{"compound": "monoclinic KNbO2F2", "space_group": "P21/m", "system": "gap: HSE06, wavelength: 589, thickness: 500", "method": "r²SCAN+rVV10 with independent particles and HSE06's gap, at long wavelengths", "long-wavelength refractive index (IPA)": 1.70, "zero-frequency birefringence at the independent-particle level": 0.192}
{"compound": "SrCd2In2", "space_group": "I4/mmm", "system": "wavelength: 300, thickness: 10", "method": "PBEsol", "CIELAB chroma C*ab": 6, "solar absorptance αs (flat surface) [%]": 33, "T_vis (daylight, 10 nm thick film) [%]": 22, "width of the photon-energy range with indefinite permittivity [eV]": 0.00, "absolute reflectance anisotropy between polarizations at 300 nm [points]": 0}